Calculated properties

compound & symmetry & case & method & mean atomic volume [Å^3/atom] \\
\hline
Al3InAu2 & P-4m2 & - & DFT (LDA) & 19.1 \\
Cd4Hg2SeTe5 & P3m1 & - & MACE-MPA-0 (machine-learned potential) & 35.9 \\
HgCd4SSe4 & R3m & under biaxial strain of -0.8% in the (0001) plane & DFT (LDA) & 26.2 \\
Sc4Ni3Mg & Im-3m & - & PET-OMAD-S (machine-learned potential) & 16.6 \\